Computed values

crystal, system, theory, maximum integrated Hirshfeld spin density on one terminal H atom directly bound to the central Al, Hirshfeld spin population on the ethyldimethylamine ligand
gaseous AlH3(NEtMe2)⁺, "doublet, cation of: (ethyldimethylamine)trihydridoaluminium (DMEAA)", ωB97X-D3(BJ), 0.33, 0.04